At the DFT (r2SCAN) level, Ar_i in AlCo (space group Pm-3m) (most stable site, Ar next to 2 Co and 4 Al) (remark: run without spin, though r2SCAN would give the crystal moments) shows a closest Ar-Co contact of 1.98 Å, a closest Ar-Al contact of 2.12 Å and a separation of the argon atom from the closest ideal Ar-neighboring cobalt lattice site of 1.52 Å.